shorted MFM stack of RuAl(110)/o-Hf0.5Zr0.5O2(001) (Pca21)/RuAl(110), 10 cation planes thick, ordered alloy, CsCl-type RuAl strained to fit the film, abrupt single-domain model, polarization counted from cubic fluorite by RPBE on r2SCAN+rVV10 geometries (remark: the same calculation in HSE06 missed its lab check) -> electron barrier (interface that the polarization points away from) 1.45 eV, electron barrier (interface that the polarization points toward) 1.51 eV, hole barrier (interface that the polarization points away from) 2.70 eV, hole barrier (interface that the polarization points toward) 2.64 eV
the transition state of the gas-phase ligand exchange ZrHF3 + SiH4 → ZrH2F2 + SiH3F, singlet path by ωB97X-D3(BJ) -> Zr-F distance (breaking bond) 2.19 Å, Zr-F Mayer bond order (breaking bond) 0.34, Si-H distance (breaking bond) 1.68 Å, Si-H Mayer bond order (breaking bond) 0.53, Zr-H distance (forming bond) 1.99 Å, Zr-H Mayer bond order (forming bond) 0.41
amorphous In-Ga oxide (In:Ga = 1:5), O atom (bonded to 3 Ga at 1.86 to 1.89 Å), defect-free, quenched sample 7 by r2SCAN (remark: such values missed their lab check; a learned potential made the glass) -> quadrupole coupling C_Q of ¹⁷O 4.43 MHz, field-gradient asymmetry η 0.47
SiHCl2 on the Si-terminated IrSi(011) surface (axes b < a < c) with a precoverage of 5.1 F per nm², 1.57 nm² cell by optB88-vdW//rev-vdW-DF2 (remark: the same calculation in rev-vdW-DF2 missed its lab check on clean surfaces; an adsorbed state may be short-lived) -> change in adsorption energy from the clean surface (positive if weaker) 0.23 eV
Al1 Sc1 (Pm-3m, no. 221), interstitial argon (Ar_i) diffusion, under 1 bar of Ar, as if the solution stayed dilute and no compound formed by r2SCAN+rVV10 + harmonic transition-state theory on rescaled r2SCAN geometries and vibrations (remark: not checked against measurements; the whole cell distorts at a saddle, so it may depend much on the cell's size) -> log10 of the permeability in atoms/(m s) (100 °C) -93.6, log10 of the permeability in atoms/(m s) (400 °C) -44.8, log10 of the permeability in atoms/(m s) (800 °C) -22.0
InGaZnO4:P (R3m, 11.1% substitution on the Ga site, [P] = 1.4×10²¹ cm⁻³), crystal with Ga and Zn in separate layers, periodic array of neutral dopants, at the undoped r2SCAN lattice, site symmetry m, no spin-orbit coupling by r2SCAN (remark: not checked against measurements; another form is close in energy, and other methods may prefer it) -> band velocity relative to the undoped band's (corrected for the array's band folding, at the Fermi surface) 0.99, spectral weight kept by the unfolded band (at the Fermi surface) 94 %, share of the band on P (at the Fermi surface) 1.7 %, share of the band on the replaced atom before doping (at the Fermi surface) 2.0 %
β-gallium oxide, Ca_Ga-V_O complex, on the Ga site with 4 O neighbours at a mean 1.84 Å and the O site with 3 Ga neighbours at a mean 1.91 Å, net spin 2 μB at charge +3 and 1 μB at charge +2 by DD-r2SCAN (remark: such barriers missed their lab check, and real ones can be far lower) -> Marcus capture barrier (electron capture at charge +3) 1.57 eV
Ge on Ga's site with added H near the interface of Al2O3 on GaN(0001), 3.5 Å into the GaN from interface 1, the Ga face, (0001), of GaN against Al2O3 by HISS (remark: one site in one model; the passivant doesn't stay bonded at the defect; its depth differs with its charge; not checked against measurements) -> passivation reaction energy (negative if exothermic) exchanging atoms with H2 molecules (Fermi level at mid-gap of GaN) -0.22 eV